DFT results

crystal; system; theory; remark; ²H QCC (C_Q) [MHz]; ηQ
amorphous InGaZnO4 (cooled at 3 K/ps); "H atom (of a hydroxyl; nearest O at 0.962 and 2.29 Å; its O has Zn at 1.99 Å (which has 4 O), In at 2.32 Å (6 O)) at interstitial H (charge -1; as a hydroxyl; nearest metals Zn at 2.5 Å, Ga at 2.7 Å, Ga at 2.8 Å, Zn at 2.8 Å and In at 2.9 Å)"; HSE06 on r2SCAN geometries; "such values missed their lab check, which had only other elements; a learned potential made the glass; metals trap two of the electrons, and in HSE06 such forms are almost never as stable as charge +1"; 0.313; 0.01